DFT results

AM05 gives ScTiNi4 [F-43m] (remark: doubtful: it includes the strain energy of another functional's geometry) an energy of formation of -0.4 eV/atom.
DFT (PBEsol) gives TiCuCoAl [F-43m] an energy of formation of -0.4 eV/atom.
vdW-DF3-opt1 predicts that MgBeSi2P4 [I-4] has an energy of formation of -0.4 eV/atom.
r2SCAN+rVV10 predicts that Y2NiCuC [P4/mmm] has an energy of formation of -0.4 eV/atom.
DFT (PBEsol) gives MgGa2Se4 [P-42m] an energy of formation of -0.7 eV/atom.
DFT (PBEsol) predicts that PtAgZn6 [P-6m2] has an energy of formation of -0.2 eV/atom.
DFT (LDA) gives Ag3SnF7 [Cm] an energy of formation of -1.9 eV/atom.
N12 predicts that Zr6GaGe [P-6m2] has an energy of formation of -0.4 eV/atom.
WC predicts that Sc2AlSi2 [Immm] (remark: doubtful: it includes the strain energy of another functional's geometry) has an energy of formation of -0.7 eV/atom.
PET-MAD-S 1.6+D3(BJ) (machine-learned potential) gives SrLaYF8 [C2] an energy of formation of -4.4 eV/atom.
DFT (LDA) gives PtLiZn [I4mm] an energy of formation of -0.5 eV/atom.
DFT (r2SCAN) gives Mg3Co2Cu [Cmmm] an energy of formation of 0.2 eV/atom.
rev-vdW-DF2 predicts that Ge4SnTe5 [R-3m] has an energy of formation of -0.2 eV/atom.
hybrid DFT (HSE06) gives Cu2InGaW4O16 [C2] an energy of formation of -1.8 eV/atom.
rev-vdW-DF2 gives Mg2ScPd2 [C2/m] an energy of formation of -0.6 eV/atom.
DFT (PBEsol) gives SbSAt [P21/m] an energy of formation of -0.4 eV/atom.